When LuCuO₃ (lutetium copper oxide) (C2/m, monoclinic) is calculated with r2SCAN+U, the volume is 11.8 Å^3/atom.
We ran r2SCAN+rVV10 on Pd₄S₅ (palladium sulfide) (C2/m, monoclinic) and found that its volume is 18.6 Å^3/atom.